First-principles data

At the r2SCAN+rVV10 level, ErCu₂ScTe₄ in P2/m, No. 10 shows a bulk modulus of 51 GPa.
According to r²SCAN, Pd₄Pt₃ in C2/m, No. 12 has a bulk modulus of 212 GPa.